DFT results

Task: estimate the hybrid DFT (HSE06) result for a (11-20)-oriented trigonal Co3PtNi2 surface (P3m1) (3.8 Å thin film) (remark: doubtful: the run may have ended in a false, metastable or unconverged electronic or spin state).
Answer: WF 4.4 eV

Q: What does DFT-PBEsol give for YSc3Al4 (Im-3m)?
A: The density of states within about 0.4 eV of the Fermi energy is 0.495 states/eV per atom, the modulus of rigidity (Hill average) is 41.74 GPa, the modulus of elasticity (Hill average) is 105.8 GPa, the highest Γ-point phonon frequency of the simulation cell is 332.9 cm⁻¹, the mixing energy relative to YAl and ScAl in the Pm-3m structure is 28.23 meV atom⁻¹ and the Poisson's ratio νH in the Hill approximation is 0.268.